Within r2SCAN shifted to the HSE06 gap, BaCaBO₃F (Cm) is found to have a refractive index at 589 nm at 13° to the c axis of 1.66, a refractive index at 589 nm in a direction 12° from the a axis of 1.68 and an index of refraction along b at a wavelength of 589 nm of 1.68.

Within r2SCAN+rVV10 shifted to the HSE06 gap, CuLa₂RbS₄ (Cmcm) is found to have an a-axis refractive index at 589 nm of 2.50, an index of refraction along b at a wavelength of 589 nm of 2.44 and a refractive index nc at 589 nm of 2.61.